First-principles data

Q: What does HSE06 on r2SCAN geometries give for a Zn atom (neighbours O at 1.87, 1.90 and 1.96 Å; nearest metal In at 2.80 Å; 2.21 Å from the defect) at an O vacancy with one H 3.1 Å away (charge 0; as H on metal; the missing O was bonded to 2 Ga and 1 Zn; the metals nearest to the vacant site are In at 1.9 Å, Zn at 2.2 Å, Ga at 2.7 Å, In at 3.0 Å and Ga at 3.1 Å) in amorphous 1:1:2 indium-gallium-zinc oxide (remark: not checked against measurements; a learned potential made the glass; it may ionize in a larger cell; the isotropic part lacks core polarization; this form is never the stable one in HSE06)?
A: The isotropic ⁶⁷Zn hyperfine coupling is 56.6 MHz, the principal ⁶⁷Zn hyperfine value (smallest in size) is 50.7 MHz, the principal ⁶⁷Zn hyperfine value (middle in size) is 52.4 MHz and the principal ⁶⁷Zn hyperfine value (largest in size) is 66.7 MHz.